Simulation summary

r2SCAN+rVV10 predicts that SrCaSnGeSe4 [P1, triclinic] has a mean electron mass of 0.36 electron masses. r2SCAN gives SrZrTeO6 [P312, trigonal] (at 9 GPa) a mean electron mass of 0.57 electron masses.